- Mo(110) (clean surface), reaction Hf(NMe2)4 → C8H23HfN4* + H* (by C-H scission; Hf(NMe2)4 = tetrakis(dimethylamido)hafnium) at a full inhibitor layer of trimethoxy(propyl)silane (bound by Si(nPr)(OMe)3 → SiC5H13O2* + CH2O* + ½ H2; 2.0 per nm²), 1.54 nm² slab cell, gas phase at 10 Pa: transition-state theory on rev-vdW-DF2//r2SCAN+rVV10 (remark: not checked against measurements; the inhibitors move aside, over an unknown barrier; with estimated vibrations) Arrhenius activation energy of the surface reaction starting from the adsorbed state at 250 °C 0.96 eV, log10 of the rate constant from the adsorbed state in s⁻¹ at 250 °C -0.2, log k_b (base 10, backward reaction, s⁻¹) at 250 °C 3.1, log10 of the reactive sticking coefficient at 250 °C -14.1
- methyl-terminated amorphous SiO₂ with residual OH (2.8 Si-CH₃ and 1.4 OH per nm²), a model of SiOCH, reaction O-H* + Ru(chd)(CO)3 → O-Ru(CO)3(chd·H)* (Ru(chd)(CO)3 = tricarbonyl(1,3-cyclohexadiene)ruthenium), 1.45 nm² slab cell, gas phase at 10 Pa: transition-state theory on ωB97M-V//r2SCAN+rVV10 (remark: r2SCAN+rVV10 missed its lab check on sticking probabilities; one patch of a glass that a learned potential made; the product can fall back, so it assumes a further step that takes 1 s; the slab may have a lower form) log10(net TOF / s⁻¹) at 150 °C, without competing reactions -11.3, log10(net TOF / s⁻¹) at 250 °C, without competing reactions -12.1, log10(net TOF / s⁻¹) at 350 °C, without competing reactions -12.7, log10(net TOF / s⁻¹) at 450 °C, without competing reactions -13.1
- the gas-phase ligand exchange Si(CH3)3(N(CH3)2) + Zn(C2H5)2 → Si(CH2CH3)(CH3)2(N(CH3)2) + Zn(C2H5)(CH3): PBE0-D3(BJ)//ωB97X-D3(BJ) (remark: not checked against measurements) molar reaction enthalpy Δ_rH at T = 298 K -10.5 kJ mol⁻¹
- Ru(0001) (clean surface), reaction [C5H6O2]H* + HfCpCl3 → [C5H6O2]Hf(C5H5)Cl2* + HCl (HfCpCl3 = trichloro(cyclopentadienyl)hafnium) at a full inhibitor layer of acetylacetone (enol) (bound by Hacac → C5H7O2* + ½ H2; 2.5 per nm²), 1.57 nm² slab cell, gas phase at 10 Pa: transition-state theory on r2SCAN+rVV10 (remark: not checked against measurements; from a constrained structure, not a true saddle; the products lie above the transition state; with estimated vibrations) log10(net TOF / s⁻¹) at 150 °C, without competing reactions -2.3, log10(net TOF / s⁻¹) at 250 °C, without competing reactions -1.7, log10(net TOF / s⁻¹) at 350 °C, without competing reactions -1.4
- amorphous Al₂O₃ with 7.2×10¹⁴ OH/cm², trichloro(propyl)silane adsorbed, lateral cell area: 1.11 nm²: transition-state theory on HSE06-D3(BJ)//r2SCAN+rVV10 (remark: not checked against measurements; includes a surface proton's move; one patch of a glass that a learned potential made; the slab has a lower form) Arrhenius activation energy E_a,des for desorption of the intact molecule, T = 250 °C 0.92 eV, log10 of the first-order rate constant for molecular desorption in s⁻¹ at 150 °C 7.6, log10 of the first-order rate constant for molecular desorption in s⁻¹ at 250 °C 9.7, log10 of the first-order rate constant for molecular desorption in s⁻¹ at 350 °C 11.1, log10 of the first-order rate constant for molecular desorption in s⁻¹ at 450 °C 12.1
- the aqueous cleavage of the Si-N bond of Si(OH)2F-NHSiH3 (a cluster model of silicon nitride) by H3PO4, 3 further explicit waters, etchant at 1 mol/L, associative path: r2SCAN-D4/SMD//B3LYP-D4 (remark: this method missed its lab check; ωB97M-V's Si-N barriers are far below those from measured etch rates) Gibbs free energy barrier at 25 °C (largest rise from the reactants or any preceding minimum) 26.4 kJ mol⁻¹, log₁₀(k_TST/s⁻¹) per bond (25 °C, [etchant] = 1 M) 8.2
- wurtzite ZnO with Ti on 2.08% of the cation sites and compensating vacancies on 2.08% of the cation sites, stress-free, one quasi-random Zn46TiO48 cell, single domain: HSE (remark: the same calculation in r2SCAN+rVV10 missed its lab check) piezo coefficient d33 10.4 pm/V, piezo coefficient d31 -5.1 pm/V, piezo coefficient d15 -10.1 pm/V, film piezoelectric modulus d33,f under substrate clamping, along c 5.59 pm/V
- wurtzite CdS (P63mc), interstitial Al, with the pure elements as reservoirs: r2SCAN+rVV10 with HSE06 band edges (remark: a lower state may be missing; the guest may have taken a host atom's site; an unsure finite-size correction; not checked against measurements) defect formation energy E^f for a mid-gap Fermi level 0.07 eV, favoured charge state with the Fermi energy at the middle of the band gap 3 e